Calculated properties

PBEsol+DMFT predicts that TaCoNi2 (space group Fmmm) has a largest persistent d-electron local moment in the paramagnet of 0.339 Bohr magnetons, a largest unscreened (instantaneous) d-shell local moment of 1.440 Bohr magnetons and a quasiparticle mass enhancement of 1.487.